| Crystal | Space group | Functional | Remark | Result |
|---|---|---|---|---|
| Gd<sub>7</sub>Ni<sub>2</sub>Te<sub>2</sub> | Imm2, no. 44 | r2SCAN+rVV10 | the magnetic order is undecided | net magnetic moment μ 5.00 μ_B/atom |
| Li<sub>2</sub>MgSiSe<sub>4</sub> | Pmn2<sub>1</sub>, no. 31 | r2SCAN | - | volume per atom 23.6 Å³ per atom |